zinc tungsten nitride ZnWN₂ [P6₃/mmc] by HSE06 -> volume 9.8 Å³/atom
titanium ruthenium iron germanide TiRuFeGe [F-43m], (110) surface plane, 4.2-Å-thick slab by PBEsol -> net magnetic moment 0.26 μB/atom
intermetallic Co₂Pd₂Ni [R3m], (11-20) surface plane, 7.8-Å-thick slab by r2SCAN (remark: doubtful: it includes the strain energy of another functional's geometry) -> surface energy 1.75 J/m2
HfZrTi2As2 [I4mm] by PET-OMAD-S (machine-learned potential) -> elastic constant C44 59.17 GPa, Poisson's ratio (Hill average) 0.303, longitudinal speed of sound in a polycrystal 4.989 km/s, transverse speed of sound in a polycrystal 2.654 km/s, elastic Debye temperature 343.2 K
bismuth telluride BiTe₂ [C2/m], ultrathin sheet, 2 monolayers by PBEsol+D3(BJ) -> hole mass (harmonic mean over directions) 0.173 m_e
ScIn3Si4O14 [R-3m] by SevenNet-0 (machine-learned potential) -> formation energy -2.39 eV/atom
Hg2Zn3Se3Te2 [Cm], (010) surface, 6.3 Å film by r2SCAN+D3(BJ)-ATM (remark: doubtful: it includes the strain energy of another functional's geometry) -> surface energy 0.37 J/m2
yttrium lutetium gallium oxide Y₆LuGaO [F-43m] by PBEsol -> calculated band gap 0.00 eV